DFT results

MoIrRh3Ni3 [No. 115] by MACE-MPA-0 (machine-learned potential) → shear modulus (Hill average) 108.5 GPa, Young's modulus (Hill average) 284.7 GPa, elastic constant C11 349.8 GPa, elastic constant C12 206.8 GPa, elastic constant C13 195.8 GPa, elastic constant C33 373.3 GPa
HfFe2Al [No. 225] by rVV10 → density of states within about 0.2 eV of the Fermi level 1.084 states/eV per atom, mean Fermi velocity 1.962 10⁵ m/s, spin polarisation near the Fermi level -73.93 %, largest spin moment on one atom 0.520 μB
xenon dichloride [No. 139] by rVV10 → lowest optical phonon at the zone centre (negative if imaginary) 72.29 cm⁻¹
Ti2Se [No. 194] by PET-MAD-S 1.6 (machine-learned potential) → shear modulus (Hill average) 69.61 GPa, Young's modulus (Hill average) 173.4 GPa, elastic constant C11 176.7 GPa, elastic constant C12 66.28 GPa, elastic constant C13 73.23 GPa, elastic constant C33 260.3 GPa
Cu9In2Ge [P4/mmm], +2% biaxial strain in the (110) plane, other dimensions held by HSE → density of states within about 0.4 eV of the Fermi level 0.267 states/eV per atom, energy relative to the unstrained cell 8.628 meV/atom, mean in-plane stress, positive in tension 4.680 GPa
NiGeO2 [No. 129] by PBEsol+DMFT → largest lasting moment of a d shell in the paramagnet 1.820 μB, largest instantaneous moment of a d shell 1.871 μB
Hf3ZrC2Te2 [No. 156] by LDA → calculated band gap 0.00 eV
LaCoPtSi2 [No. 129] by HSE → net magnetic moment 0.15 μB/atom
TiNbAl6 [No. 65] by GGA-PBEsol (remark: without LO-TO splitting) → highest zone-center phonon frequency 380 cm-1
Sr2RhFeSi2 [No. 115] by r²SCAN → density of states within about 0.2 eV of the Fermi level 0.711 states/eV per atom
KAgC2 [No. 131] by mBJ → mean electron effective mass 0.48 m_e
In3Al3Sb2As4 [P3m1] by MS1 → formation energy -0.30 eV/atom
Sc3CoPt2 [No. 123], pressurized to 8 GPa by LDA (VWN) (remark: doubtful) → largest spin moment on one atom 0.199 μB
Na3RuF7 [No. 8] by revPBE0 → largest spin moment on one atom 1.393 μB
TiCo2Ga [No. 225] by HSE12s (remark: doubtful) → calculated band gap 0.00 eV
Rb2CdGeSe4 [No. 82], ordered I-4 structure with 33% unlike-atom pairs by HSE → formation energy -0.80 eV/atom
SnGe2SeTe2 [No. 8] by r²SCAN → lattice constant a 18.66 Å, lattice constant b 4.206 Å, lattice constant c 4.382 Å, density 5.852 g/cm³, mean distance to the nearest neighbour 2.744 Å, β of the conventional cell 99.27 °
Zr2InN [No. 194] by r²SCAN → density of states within about 0.2 eV of the Fermi level 0.406 states/eV per atom
Sr2Pd4ZnPb3 [No. 115] by HSE12s → density of states within about 0.2 eV of the Fermi level 0.426 states/eV per atom
Hf6CN5 [No. 12], uniaxially strained by -0.8% along [010] by GGA-PBEsol → density of states within about 0.4 eV of the Fermi level 0.263 states/eV per atom, energy relative to the unstrained cell 0.959 meV/atom, uniaxial stress, positive in tension -3.226 GPa
ScGaAl2O6 [P-3m1] by SevenNet-l3i5+D3(BJ) (machine-learned potential) → bulk modulus 208 GPa
LiHfPd2 [Fm-3m] by r²SCAN → elastic constant C44 32.90 GPa, Poisson's ratio (Hill average) 0.441
CuSiBiS [No. 160] by HSE → calculated smallest direct gap 1.143 eV, median energy of the optical transitions 4.111 eV
ZrTeS2 [No. 6], under biaxial strain of +2% in the (001) plane by rev-vdW-DF2 → density of states within about 0.2 eV of the Fermi level 0.180 states/eV per atom, energy relative to the unstrained cell 6.201 meV/atom, mean in-plane stress, positive in tension 1.812 GPa